Simulation summary

compound; space group; functional; result
RbTl2PaCl8; #10; r2SCAN+rVV10; "main component Vzz of the EFG tensor at Rb -4.39 ×10²¹ V/m²; EFG asymmetry (Rb) 0.12; magnitude of e²qQ/h at the Rb site 14.2 MHz; highest Rb NQR frequency 7.10 MHz; main component Vzz of the EFG tensor at Tl 21.3 ×10²¹ V/m²; EFG asymmetry (Tl) 0.63"
CaZn2GaAl; #119; r²SCAN; "main component Vzz of the EFG tensor at Al -1.63 ×10²¹ V/m²; EFG asymmetry (Al) 0.00; magnitude of e²qQ/h at the Al site 5.78 MHz; highest Al NQR frequency 1.74 MHz"
ScCu2Zn2Ga2; #12; r²SCAN; "main component Vzz of the EFG tensor at Ga 3.23 ×10²¹ V/m²; EFG asymmetry (Ga) 0.29; magnitude of e²qQ/h at the Ga site 13.3 MHz; highest Ga NQR frequency 6.76 MHz"
SrBiAs; #63; r2SCAN+rVV10; "main component Vzz of the EFG tensor at Sr -0.68 ×10²¹ V/m²; EFG asymmetry (Sr) 0.88; magnitude of e²qQ/h at the Sr site 4.99 MHz; highest Sr NQR frequency 0.777 MHz; main component Vzz of the EFG tensor at Bi -87.5 ×10²¹ V/m²; EFG asymmetry (Bi) 0.03"
Sr2Cu3SnGe4; #115; r²SCAN; "main component Vzz of the EFG tensor at Sr 2.54 ×10²¹ V/m²; EFG asymmetry (Sr) 0.77; magnitude of e²qQ/h at the Sr site 18.7 MHz; highest Sr NQR frequency 2.97 MHz; main component Vzz of the EFG tensor at Sn -8.52 ×10²¹ V/m²; EFG asymmetry (Sn) 0.00"
Ba3TiMo2O9; #5; r2SCAN+U; "main component Vzz of the EFG tensor at Ti 0.74 ×10²¹ V/m²; EFG asymmetry (Ti) 0.04; magnitude of e²qQ/h at the Ti site 4.45 MHz; highest Ti NQR frequency 0.953 MHz; main component Vzz of the EFG tensor at Mo -6.95 ×10²¹ V/m²; EFG asymmetry (Mo) 0.47"
Hf4Bi2AsP; P-3m1; r²SCAN; "main component Vzz of the EFG tensor at Bi -9.57 ×10²¹ V/m²; EFG asymmetry (Bi) 0.00; magnitude of e²qQ/h at the Bi site 97.7 MHz; highest Bi NQR frequency 16.3 MHz; main component Vzz of the EFG tensor at As 0.65 ×10²¹ V/m²; EFG asymmetry (As) 0.00"
Ca6Mg5Ga; Immm; r²SCAN; "main component Vzz of the EFG tensor at Ga -0.29 ×10²¹ V/m²; EFG asymmetry (Ga) 0.39; magnitude of e²qQ/h at the Ga site 1.20 MHz; highest Ga NQR frequency 0.614 MHz"